DFT results

* As1 Mn1 S4 in No. 12: r²SCAN+rVV10 formation energy -0.51 eV per atom
* 1T-TiSe$_2$, +3.6% strain applied along the [11$\bar{2}$0] axis: r²SCAN+D3(BJ) density of states within about 0.2 eV of the Fermi level 0.221 states/eV per atom, mean Fermi velocity 2.929 10⁵ m/s, energy relative to the unstrained cell 9.169 meV/atom, uniaxial stress, positive in tension 3.656 GPa
* ScZrN in P-6m2, -0.75% biaxial strain in the (11-20) plane: HSE lowest optical phonon at the zone centre (negative if imaginary) 51.71 cm⁻¹
* Cu1 Lu1 Si1 in No. 194: PET-OMAD-S (machine-learned potential) (remark: without LO-TO splitting) highest zone-center phonon 336 cm⁻¹
* Ag1 Pd1 Sn1 Zr1 in No. 216: GGA-PBEsol formation energy -0.46 eV per atom
* Ag1 H3 Na1 in No. 139: GGA-PBEsol formation energy -0.02 eV per atom
* Cu8 O3 Se1 in No. 216: vdW-DF3-opt1 (remark: doubtful: the cell and its end members may not have kept one structure) energy of mixing from Cu2O and Cu2Se in the Pn-3m structure 99.16 meV/atom
* Mg3 O8 Sb2 in No. 166: r²SCAN+D3(BJ) formation energy -2.14 eV per atom
* Be2TeO in Cmmm: DFT-LDA formation energy -1.26 eV per atom
* Co1 Rh1 Ta1 Zn1 in No. 119: MACE-MPA-0 (machine-learned potential) formation energy -0.38 eV per atom
* Cl2 Hg1 O2 Sr2 in No. 12, +1% biaxial (001) strain at constant perpendicular cell length: B3PW91 theoretical smallest direct gap 5.607 eV
* alpha-KrF$_2$ in No. 139, at 6 GPa: r²SCAN+rVV10 volume 14.5 Å³ per atom
* anatase HfO$_2$: GGA-PBEsol theoretical smallest direct gap 4.644 eV; vs lab value: HfO2 (phase not stated): smallest direct gap = 5.9 eV
* Mg2Cd2TeS3 in Pm: HSE theoretical band gap 1.96 eV
* Cl2 Cs1 In1 in No. 166: PET-MAD-S 1.6 (machine-learned potential) volume 37.2 Å³ per atom
* Hg3 Mg3 S4 Se2 in No. 8: GGA-PBEsol hole mass (harmonic mean over directions) 0.366 m_e, shear modulus (Hill average) 15.33 GPa, Young's modulus (Hill average) 42.05 GPa, Poisson's ratio (Hill average) 0.371, longitudinal speed of sound in a polycrystal 3.757 km/s
* Rh2O3(II)-type Al$_2$O$_3$: GGA-PBEsol theoretical smallest direct gap 5.496 eV; vs lab value: Al2O3 (α, R-3c): band gap = 8.7 eV (single crystal)
* Nb3CO2 in Amm2: GGA-PBEsol volume 11.6 Å³ per atom
* La3AlO in Pm-3m: r²SCAN lowest optical phonon at the zone centre (negative if imaginary) 90.52 cm⁻¹
* Cu2 O4 Sc1 Y1 in No. 164: DFT-LDA formation energy -2.58 eV per atom
* Mo2 S7 Se1 W2 in No. 156, biaxial ε$_∥$ = +1.5%, (0001) plane: SCAN0 theoretical smallest direct gap 2.445 eV
* H6 Pd1 Pt1 in No. 148: PET-MAD-S 1.6 (machine-learned potential) bulk modulus 45 GPa
* Hf1 Na2 S3 Se1 Zn1 in No. 8: MS-B86bl electron effective mass 0.64 electron masses
* S4 Se6 Sn4 Ti1 in No. 156: PET-OMAD-S+D3(BJ) (machine-learned potential) (remark: without LO-TO splitting) highest zone-center phonon 331 cm⁻¹